First-principles data

At the DFT (LDA) level, hexagonal Al2AgCu (#187) shows a cell volume per atom of 14.3 Å3/atom.
At the DFT (PBEsol) level, rutile NiF2 (#136) shows a cell parameter a of 4.637 Å, a cell length c of 3.043 Å, a calculated density of 4.908 g/cc, an avg. NN distance rNN of 1.985 Å, a shortest Ni–X distance (X in the first shell) of 1.985 Å and a longest Ni–X distance (X = first-shell neighbor) of 1.998 Å. As measured, it has a = 4.65, c = 3.08 Å (rutile) and a density of 4.72 g/cm³ (pycnometry in benzene).
According to DFT (r2SCAN), rhombohedral PbAl2ZrO6 (#155) has a calculated band-gap energy of 2.55 eV.
According to PET-OMat-S+D3(BJ) (machine-learned potential), marcasite-type RuSb2 (#58) (ε_biax = +2% in the (001) plane) has a lowest zone-center optical phonon frequency (negative if imaginary) of 89.28 cm⁻¹.
According to DFT (r2SCAN), monoclinic ordered Hf0.5Zr0.5O2 (#7) (remark: doubtful) has a harmonic average of the effective mass of holes over crystal directions of 2.493 m0.
According to DFT (PBE), orthorhombic Ti2TaVO8 (#25) (sheared by +3% between the [100] and [001] axes) has a near-Fermi-level density of states (DOS, window half-width ≈ 0.4 eV) of 0.262 states/eV per atom, a DOS spin polarization near EF of 48.10 % and a largest local magnetic moment (spin contribution) of 1.507 μB.
At the DFT (r2SCAN) level, trigonal HfMo3N4 (#164) (ε_biax = -4.5% in the (0001) plane) shows a near-Fermi-level density of states (DOS, window half-width ≈ 0.2 eV) of 0.323 states/eV per atom, an energy difference ΔE with respect to the unstrained lattice of 89.99 meV per atom and a mean in-plane stress (negative in compression) of -32.93 GPa.
At the r2SCAN+rVV10 level, tetragonal LiHg3Ga3Bi (#99) shows a near-Fermi-level density of states (DOS, window half-width ≈ 0.2 eV) of 0.354 states/eV per atom.
According to DFT (PBEsol), rhombohedral ordered Mg0.75Zn0.25Se (#166) has a calculated lowest direct bandgap of 1.230 eV.
At the AM05 level, monoclinic ordered Ta0.6Nb0.4C (#12) (ε_biax = +2.4% in the (010) plane) shows a near-Fermi-level density of states (DOS, window half-width ≈ 0.2 eV) of 0.344 states/eV per atom.
At the DFT (PBE) level, Sn2Si4C5Ge (Pm) (-0.5% uniaxial strain along [100]) shows a cell parameter a of 5.877 Å, a cell parameter along the b axis of 3.331 Å, a cell length c of 8.474 Å, a calculated density of 4.831 g/cc, an avg. NN distance rNN of 1.973 Å and a shortest C–X distance (X in the first shell) of 1.875 Å.
According to DFT (PBEsol), an isolated sheet of CrNbSe4 (under an in-plane biaxial strain of +2.4%) has a work function φ of 5.25 eV.
At the DFT (PBEsol) level, monoclinic ordered Mg0.75Zn0.25S0.75Se0.25 (#6) shows a conduction-band effective mass of 0.21 m0.
According to PET-MAD-S 1.6 (machine-learned potential), tetragonal CsY2CAs (#99) (ε_biax = +0.5% in the (001) plane) has a cell volume per atom of 35.1 Å3/atom.
At the HSEsol level, orthorhombic La2Ti2O7 (#36) (ε_biax = -0.5% in the (010) plane) shows a calculated band-gap energy of 4.34 eV. When unstrained La2Ti2O7 (monoclinic perovskite, P21) is measured, the band gap is 3.8 eV.
According to DFT (PBEsol), tetragonal Tl2Te5 (#87) (ε_biax = +1.6% in the (110) plane) has a cell volume per atom of 34.2 Å3/atom.